First-principles data

Calculations on the isolated neutral O–Rh diatomic system (lowest-energy electronic solution found, head-on encounter, energy as ECM) with scalar-relativistic MP2 (remark: not checked against measurements) yield a distance of closest approach (at 1 eV) of 1.314 Å, a distance of closest approach (at 3 eV) of 1.275 Å, a distance of closest approach (at 10 eV) of 1.179 Å, a distance of closest approach (at 30 eV) of 1.030 Å, a distance of closest approach (at 100 eV) of 0.826 Å and a distance of closest approach (at 300 eV) of 0.642 Å.
Calculations on C54-TiSi2(111), Si-terminated: cyclo[CH(SiCl)CHCHCHCH]* → cyclo[CH(Si)CHCHCHCH]* + Cl* with harmonic transition-state theory on rev-vdW-DF2 (remark: this method missed its lab check on barriers) yield a log10 of the forward rate constant in s⁻¹ (200 °C) of 4.5, a log10 of the forward rate constant in s⁻¹ (300 °C) of 5.6, a log10 of the forward rate constant in s⁻¹ (400 °C) of 6.3 and a log10 of the backward rate constant in s⁻¹ (300 °C, per site at unit coverages) of 8.4.
With PBE0-D3(BJ) on r2SCAN+rVV10 geometries, we obtain for the reaction Si-O + H2O → Si-OH + H-O of one molecule with one Si-O bond in amorphous-phase Hf2Si2O5N2 (for one representative 1.59 Å Si–O bond, attacked Si coordinated by 3 O and 1 N, leaving O by 2 Si, Si–O–Si angle 171°) (remark: not checked against measurements; a learned potential made the glass; other bonds change too; the search is unsure in glasses with a metal) an energy of the molecule beside the bond before it reacts (relative to the free gas and the empty glass) of -1.67 eV.
Calculations on a nearest-neighbor Si_As–N_As pair in zinc-blende gallium arsenide (charge state -1) with r2SCAN yield a Bader charge of Ga (one atom 4.2 Å from the defect's centre, the higher in value of 2 sorts there) of 0.66 e, a Bader charge of As (one atom 4.3 Å from the defect's centre) of -0.68 e, a Bader charge of As (mean over 2 atoms 4.5 Å from the defect's centre) of -0.67 e, a Bader charge of As (mean over 3 atoms 5.1 Å from the defect's centre) of -0.68 e and a Bader charge of As (one atom 5.8 Å from the defect's centre) of -0.68 e.
Calculations on Al (aluminum) (Fm-3m) (under [110] uniaxial compressive stress) with RPBE yield a true compressive stress (at 0.8% compressive strain) of 0.69 GPa, a true compressive stress (at 2% compressive strain) of 1.87 GPa, a true compressive stress (at 4% compressive strain) of 4.19 GPa, a true compressive stress (at 6% compressive strain) of 7.32 GPa, a true compressive stress (at 8% compressive strain) of 11.3 GPa and a true compressive stress (at 10% compressive strain) of 16.3 GPa.
With B2GP-PLYP-D3(BJ)//ωB97X-D3(BJ), we obtain for gaseous TiCl3(OiPr) (name: trichloro(isopropoxo)titanium) (remark: not checked against measurements) a vertical electron affinity of 1.26 eV, an adiabatic electron affinity of 1.94 eV and an anion vertical detachment energy of 2.46 eV.
Calculations on interstitial hydrogen at a coherent (111) twin boundary in BAs (boron arsenide) (F-43m) (rotational twin, defect charge q = +1) with r2SCAN (remark: not checked against measurements) yield a segregation energy (on the lowest site in the fault, negative if bound, from the side of the polar fault on which the guest's energy is lower) of -0.089 eV.
Calculations on a nearest-neighbor H_i–Ga_Hf pair in ordered Hf0.5Zr0.5O2 (Pc) (ferroelectric orthorhombic phase with alternating (001) planes of Hf and Zr, q = -2) with r2SCAN (remark: such values missed their lab check) yield an initial-state O 1s binding-energy shift from the perfect crystal (one atom 4.5 Å from the defect's centre) of -0.40 eV and an initial-state O 1s binding-energy shift from the perfect crystal (one atom 4.7 Å from the defect's centre) of -0.40 eV.
With r2SCAN+rVV10, we obtain for the etch step (*Si)(*SiH)SiCl2 + HCl(g) → (*Si)SiCl3 + *SiH2 (HCl breaking the Si-Si chain bond; once the site has reacted with 1 HCl) on Si(110) with a single hydrogen atom chemisorbed on each first-layer silicon atom (simulation cell of 1.25 nm²) (remark: its k-points omit Γ, so the gap may be too wide) a highest occupied level of the slab (before the step, relative to vacuum) of -5.55 eV and a lowest unoccupied level of the slab (before the step, relative to vacuum) of -3.52 eV.
With r2SCAN+rVV10, we obtain for an individual Ru atom on the (100) surface of Ir a distance to the nearest Ir atom (at the easiest hop's saddle) of 2.36 Å, a height above the clean surface's outermost atom (at the easiest hop's saddle) of 1.88 Å, a Bader charge (at the easiest hop's saddle) of 0.34 e and a magnitude of its Hirshfeld spin moment (at the easiest hop's saddle) of 2.36 μB.
With RPBE, we obtain for a Ge3≡Ge• dangling bond near the SiO2/Ge(001) interface (0.7 Å into the Ge from interface 1, total charge 0, reaction: Ge• + H2 → Ge-H + H) (remark: one path at one site in one model; not checked against measurements) a forward barrier of 1.84 eV, a reverse barrier of 0.12 eV and a reaction energy (final less initial state) of 1.72 eV.
Calculations on Ge-H cleavage by H2O(l) in Ge(OH)3-H (in neat water with 3 additional explicit waters, associative route) with ωB97M-V/C-PCM//B3LYP-D4 (remark: this method missed its lab check; ωB97M-V's barriers for Ge and SiGe are far above those from measured etch rates) yield a Gibbs energy barrier at 25 °C (largest rise from the reactants or any minimum reached first) of 143.6 kJ/mol and a log10 of the Eyring rate per bond in s⁻¹ (25 °C, in pure water) of -12.4.
Calculations on a single Cu atom adsorbed on a pseudomorphic Zn single layer on Cu(100) with r2SCAN+rVV10 (remark: not checked against measurements; the added element's arrangement is assumed) yield a hopping diffusion barrier in the easiest direction of 0.130 eV and a barrier for exchange with a surface atom of 0.191 eV.
With DD-PBE0 on r2SCAN geometries, we obtain for a single interstitial K atom in a-La2Si2O7 (EF = Eg/2 above the VBM) (remark: not checked against measurements; a learned potential made the glass) a most stable charge state of 1 e.
With r2SCAN+rVV10, we obtain for the reaction Si-O + NH3 → Si-NH2 + H-O of one molecule with one Si-O bond in amorphous SiO2 with one OH group to six Si (modelled as Si36O75H6) (at one 1.63 Å bond picked for a low transition state, with the attacked Si bonded to 4 O, and the leaving O to 2 Si at an angle of 138° to the bond) (remark: this method missed its lab check on reaction energies; the glass is a bond-switching model) a free energy of reaction (each gas at 1 bar, 25 °C) of 0.52 eV, a free energy of reaction (each gas at 1 bar, 400 °C) of 1.13 eV and a free energy of reaction (each gas at 1 bar, 900 °C) of 1.89 eV.
With r2SCAN, we obtain for the 13 O atoms (those within 4 Å of the defect) at an O vacancy (charge 0; the missing O was bonded to 1 In and 2 Ga; nearest metals Ga at 1.6 Å, Ga at 1.8 Å, In at 2.3 Å, Zn at 2.9 Å and Zn at 3.0 Å) in InGaZnO4 with an amorphous structure (remark: not checked against measurements; a learned potential made the glass) a mean initial-state O 1s binding-energy shift (relative to the same atoms without the defect) of 0.11 eV.
With LAK on r2SCAN geometries, we obtain for heavily doped GaAs (F-43m) with 1.56% substitution of Ga by C ([C] = 3.4×10²⁰ cm⁻³) (neutral dopants in a periodic supercell, undoped r2SCAN lattice parameters, without SOC) (remark: not checked against measurements; one dopant per cell can't show mixed charge states) a number of free carriers per dopant in the host's bands of 0.00.
With harmonic transition-state theory on r2SCAN+rVV10//rev-vdW-DF2, we obtain for the surface reaction CH3N(C)CHC_ads → CH3NC_ads + CHC_ads at the Al/Co-terminated (110) surface of CoAl (remark: the same calculation in rev-vdW-DF2 missed its lab check on barriers; the energy of spin polarization is rev-vdW-DF2's; the program warned about an electronic state; a much lower path may exist; the slab's lower magnetic state isn't used) a log10 of the forward rate constant in s⁻¹ (200 °C) of -0.5, a log10 of the forward rate constant in s⁻¹ (300 °C) of 1.9 and a log10 of the forward rate constant in s⁻¹ (400 °C) of 3.6.
With r2SCAN on r2SCAN+rVV10 geometries, we obtain for the reaction Si-CH3 + NH3 → Si-NH2 + CH4 of one molecule with one Si-CH3 bond in hydrogenated amorphous silicon carbide (SiC:H) with 42% H (modelled as Si40C44H60) (at one 1.89 Å bond picked as typical, with the attacked Si bonded to 4 C, and the leaving C to 3 H and 1 Si at angles of 111°, 111° and 112° to the bond) (remark: not checked against measurements; the glass is a bond-switching model) an energy of the molecule beside the bond before it reacts (relative to the free gas and the empty glass) of 0.69 eV.
Calculations on Mo_6 cluster on monolayer WS2 (no chemical reaction with the support) with HSE06+D3(BJ)//r2SCAN+rVV10 (remark: the same calculation in r2SCAN+rVV10 missed its lab check; the program warned about an electronic state) yield an energy of the heaped or upright form less the flat-lying form of -1.73 eV.
Calculations on CH3C(CH2)CHC(CH2)(CH3)O(ads) → CH3C(CH)CH2(ads) + CH3C(CH2)O(ads) on Ru(10-15) with RPBE//rev-vdW-DF2 (remark: not checked against measurements) yield a reaction energy (each species adsorbed separately) of -0.92 eV.
Calculations on TaH2F2⁻(g) → TaH2F⁻(g) + F(g) with ωB97M-V//ωB97X-D3(BJ) (remark: not checked against measurements; a ground state's spin is unsure) yield a dissociation energy at 0 K of 6.73 eV.
With HSE06+D3(BJ)//r2SCAN+rVV10, we obtain for a single magnesium atom supported on bare α-Al2O3(0001) (no chemical reaction with the support) (remark: the same calculation in r2SCAN+rVV10 missed its lab check) a binding energy against the free atom (positive if bound) of 1.49 eV.
Calculations on diffusion of interstitial Ar in CuAl2 (copper dialuminide) (I4/mcm) with r2SCAN (remark: not checked against measurements; the small cell strains the interstitial, raising its energy; the small cell strains the saddle, raising its energy) yield a migration barrier for diffusion in three dimensions (without zero-point energy) of 1.97 eV and a migration barrier for diffusion in three dimensions (with zero-point energy) of 1.96 eV.